Simulation summary

crystal; symmetry; case; theory; remark; result
Al2Cu4Ni; Cm; (010) surface, 3.6 Å film; PBEsol; doubtful; density of states within about 0.2 eV of the Fermi energy 0.543 states/eV per atom
GeHfMo; Pnma; (001) surface, 12.4 Å film; BEEF-vdW; -; density of states within about 0.2 eV of the Fermi energy 0.539 states/eV per atom
CaAu2Si2; -; (100) film, about 11 Å thick, with Ag for the outermost Au; LDA; -; density of states within about 0.2 eV of the Fermi energy 0.401 states/eV per atom
Cu2NiO3; Pmmn; (010) surface, 4.7 Å film; HSE06; not the ground state; "density of states within about 0.2 eV of the Fermi energy 0.194 states/eV per atom; electron spin polarization in an energy window around EF 10.19 %"
Ru5Si4Ta; P4/mmm; -; r2SCAN+D3(BJ)-ATM+SOC; doubtful; density of states within about 0.2 eV of the Fermi energy 0.306 states/eV per atom
CoMnSiV; F-43m; (110) surface, 4.0 Å film; r2SCAN; doubtful; "density of states within about 0.2 eV of the Fermi energy 0.717 states/eV per atom; electron spin polarization in an energy window around EF -17.13 %; maximum atom-resolved spin moment 2.632 μB"
CaIn4Zn; -; thin (110)-oriented layer, about 13 Å thick (on the ordered crystal's own axes); HISS; -; density of states within about 0.2 eV of the Fermi energy 0.317 states/eV per atom
LaSi2SrZn2; P-3m1; (11-20) surface, 10.5 Å film; HISS; -; density of states within about 0.2 eV of the Fermi energy 0.397 states/eV per atom
C4MoTa2W; P3m1; (11-20) surface, 4.4 Å film; r2SCAN; -; density of states within about 0.2 eV of the Fermi energy 0.513 states/eV per atom
BaIrZr; P4/nmm; -; r2SCAN+SOC; -; density of states within about 0.2 eV of the Fermi energy 0.904 states/eV per atom
Hf3InZn2; P4/mmm; (101) surface, 11.7 Å film; r2SCAN; -; density of states within about 0.2 eV of the Fermi energy 0.993 states/eV per atom
Ba5Mg; C2/m; (100) surface, 20.5 Å film; r2SCAN+D3(BJ); -; density of states within about 0.2 eV of the Fermi energy 1.513 states/eV per atom
Ni2Sb2Y; P4/nmm; (100) surface, 4.4 Å film; r2SCAN+rVV10; -; density of states within about 0.2 eV of the Fermi energy 0.573 states/eV per atom
Cu2SnS3; Imm2; (010) surface, 22.8 Å film; r2SCAN-L; -; density of states within about 0.2 eV of the Fermi energy 0.042 states/eV per atom
Al6Co2Ni3Pt; -; thin (100)-oriented layer, about 12 Å thick ({102} on the underlying tetragonal axes), with Ir for the outermost Co; HSE06; -; "density of states within about 0.2 eV of the Fermi energy 0.272 states/eV per atom; electron spin polarization in an energy window around EF 4.69 %; maximum atom-resolved spin moment 1.366 μB"
BMn; Cmcm; (100) surface, 5.8 Å film; SOGGA; -; "density of states within about 0.2 eV of the Fermi energy 0.789 states/eV per atom; electron spin polarization in an energy window around EF -26.78 %; maximum atom-resolved spin moment 3.175 μB"
GdCu2In; Fm-3m; -; OFR2; -; "density of states within about 0.2 eV of the Fermi energy 0.362 states/eV per atom; average Fermi velocity 6.631 10⁵ m/s; electron spin polarization in an energy window around EF -15.20 %; maximum atom-resolved spin moment 6.686 μB"
Bi2GeZr6; P-62m; (10-10) surface, 13.2 Å film; HISS; -; density of states within about 0.2 eV of the Fermi energy 0.567 states/eV per atom
S2Sc3Se2; C2/m; (001) surface, 19.1 Å film; r2SCAN; -; density of states within about 0.2 eV of the Fermi energy 0.310 states/eV per atom
HgP2; P63/mmc; (11-20) surface, 6.6 Å film; r2SCAN; doubtful; density of states within about 0.2 eV of the Fermi energy 0.359 states/eV per atom
IrLi4O5; I4/m; (110) surface, 9.4 Å film; HSE06; -; density of states within about 0.2 eV of the Fermi energy 0.261 states/eV per atom
AuBa2Si; R3m; -; BEEF-vdW; -; "density of states within about 0.2 eV of the Fermi energy 0.715 states/eV per atom; average Fermi velocity 3.052 10⁵ m/s"
AgCuLa2; P4/mmm; (110) surface, 5.2 Å film; r2SCAN+SOC; -; density of states within about 0.2 eV of the Fermi energy 1.347 states/eV per atom
Rh2Sn; Pnma; (001) surface, 16.0 Å film; PBEsol; -; density of states within about 0.2 eV of the Fermi energy 0.874 states/eV per atom
LaSiZr; P4/nmm; (100) surface, 4.3 Å film; PBEsol; -; density of states within about 0.2 eV of the Fermi energy 1.539 states/eV per atom
Co5Pt4Ni4; I4/m; (110) surface, 13.0 Å film; PBEsol; -; "density of states within about 0.2 eV of the Fermi energy 1.221 states/eV per atom; electron spin polarization in an energy window around EF -65.85 %; maximum atom-resolved spin moment 1.877 μB"
HfO8Ti2W; Cmmm; (010) surface, 10.0 Å film; r2SCAN; -; density of states within about 0.2 eV of the Fermi energy 0.626 states/eV per atom
AlCuMg2; P4mm; (110) surface, 4.2 Å film; r2SCAN; -; density of states within about 0.2 eV of the Fermi energy 0.422 states/eV per atom
Ti2Mo2Rh; I4/mmm; (110) surface, 4.4 Å film; r2SCAN+SOC; -; density of states within about 0.2 eV of the Fermi energy 1.242 states/eV per atom
MoReS2Se2; Pm; -; LDA; -; density of states within about 0.2 eV of the Fermi energy 0.495 states/eV per atom
Cu3Sn; I4/mmm; (100) surface, 5.7 Å film; r2SCAN; doubtful; density of states within about 0.2 eV of the Fermi energy 0.406 states/eV per atom
GeMgV; P4/nmm; (100) surface, 5.7 Å film; PBEsol; -; "density of states within about 0.2 eV of the Fermi energy 0.843 states/eV per atom; electron spin polarization in an energy window around EF 8.66 %; maximum atom-resolved spin moment 0.779 μB"